Q: What does DFT-PBEsol give for Rh3Co (Pm-3m) (+0.75% [110] uniaxial strain)?
A: The crystal density is 11.79 g/cm3, the average nearest-neighbor distance ⟨dNN⟩ is 2.631 Å, the min. Rh–1NN distance is 2.631 Å, the maximum distance from Rh to its first-shell neighbors is 2.652 Å and the mean lateral strain ε_lat is -0.187 %.

Task: estimate the DFT-r2SCAN result for ordered Ti0.5Zr0.5WC2 (P2/m).
Answer: cell volume per atom 11 A^3/atom